Simulation summary

KAuCl2 (C2/m) was studied in LDA (remark: doubtful), where its hole eff. mass (directional harmonic avg.) equals 1.864 m_0.
Within PBEsol+U, the tetragonal rutile vanadium dioxide(100) surface (4.5 Å thick film) is found to have a work function Φ of 5.8 eV. As measured, VO2 (P21/c) has a work function of 4.81 eV.
Within vdW-DF3-opt1, Ca2AgIn8 (P4/mmm) is found to have a near-Fermi-level density of states (DOS, window half-width ≈ 0.4 eV) of 0.451 states/eV per atom.
Within LDA, Cd_Al (9-fold site) in Ti6Rh7Al16 (Fm-3m) (substitution level 1/16) (remark: doubtful: it includes the strain energy of another functional's geometry) is found to have a ΔE_sub of 1.9 eV.
Within BEEF-vdW, Hf2ZrS3Se3 (Cm) (remark: doubtful) is found to have an effective mass of electrons of 0.54 m_0.
the WRhNi6(100) surface (I4/mmm) (3.6 Å thick film) was studied in PBEsol, where its work function Φ equals 5.0 eV.
Hf4C2SbAs (P-6m2) was studied in r2SCAN-L (remark: doubtful: it includes the strain energy of another functional's geometry), where its formation enthalpy equals -0.9 eV atom⁻¹.
SrV3O7 (Pmmn) was studied in PBEsol+DMFT, where its maximum dynamically screened moment of a d shell in the paramagnetic state equals 1.017 Bohr magnetons and its largest equal-time local magnetic moment of any d shell equals 1.601 Bohr magnetons.
The (10-10) surface of BaMg2 (P63/mmc) (17.0 Å film) was studied in HSE06, where its computed E_g equals 0.0 eV.
ordered Cd0.25Hg0.75S0.5Se0.25Te0.25 (Amm2) was studied in PET-OMat-S (machine-learned potential), where its bulk modulus equals 42 GPa.
Within N12, Ta substituting for Sc in ScZrGa4 (Imm2) (12.5% Ta) is found to have a near-Fermi-level density of states (DOS, window half-width ≈ 0.4 eV) of 0.387 states/eV per atom.
Within HSE06, Zr_Ti in TiNbGaAl (Pmmm) (substitution level 1/8) is found to have a ΔE_sub of 0.2 eV.